Simulation summary

InP(110)/KErTe2(10-11) heterointerface by r2SCAN+rVV10 with HSE06 band edges (remark: 4f levels left out) → hole barrier from the film into the substrate -0.282 eV, electron barrier from the substrate into the film -0.547 eV
KPrO2(0001)/hexagonal MoTe2(0001) heterointerface by r2SCAN+rVV10 with HSE06 band edges (remark: 4f levels left out) → hole barrier from the film into the substrate 0.292 eV, electron barrier from the substrate into the film 4.11 eV
ZnGeN2(010)/Bi2Te3(0001) heterointerface by r2SCAN+rVV10 with HSE06 band edges → hole barrier from the film into the substrate -0.832 eV, electron barrier from the substrate into the film 2.17 eV
F-43m BP(110) on R3c ZnSnO3(11-20) by r2SCAN+rVV10 with HSE06 band edges → hole barrier from the film into the substrate 2.73 eV, electron barrier from the substrate into the film 1.54 eV